formula & space group & system & experiment & theory & remark & result \\
\hline
orthorhombic NiGe & Pnma & (010) surface, 5.2 Å film & - & vdW-DF-cx & - & density of states within about 0.2 eV of the Fermi level 0.528 states/eV per atom \\
wurtzite ZnTe & P63mc & (10-10) surface, 14.8 Å film & ZnTe (F-43m): electron affinity 3.5 eV (300 K) & PBEsol & - & electron affinity 3.58 eV \\
Fe2SbAsS2 & Pc & - & - & MACE-MPA-0 (machine-learned potential) & - & formation energy -0.38 eV per atom \\
copper germanium telluride (Cu2GeTe3) & Imm2 & (100) facet, 6.4 Å thin film & - & rev-vdW-DF2 & - & calculated band gap 0.00 eV \\
Ba2IrO4 & - & (001) film, about 13 Å thick (on the ordered crystal's own axes), with Sr for the outermost Ba & - & r²SCAN & - & calculated band gap 0.00 eV \\
B2CSe & R3m & neutral B-on-C antisite, 28-atom cell & - & r²SCAN+rVV10 & doubtful: the moment doesn't fit the electron count, so bands are partly filled on this k-mesh & net spin moment of the cell 0.555 μB; largest spin moment on one atom 0.041 μB \\
hexagonal GST-147 & P-3m1 & P on the Te site (site 1 of 4), 1 out of 28 & - & rVV10 & - & lattice constant a 4.347 Å; lattice constant c 23.93 Å; mean distance from the doped site to its 3 nearest neighbours 2.708 Å; change in volume per atom -1.499 % \\
MoGeSi & I4mm & (110) facet, 11.5 Å thin film & - & rev-vdW-DF2 & doubtful: it includes the strain energy of another functional's geometry & surface energy 2.17 J/m² \\